gold monosulfide in #225 / RPA@r2SCAN / energy relative to the P21/c structure 273.5 meV/atom
WO3 in Pm-3m / TPSS (remark: doubtful: it includes the strain energy of another functional's geometry) / energy relative to the P21/c structure 24.03 meV/atom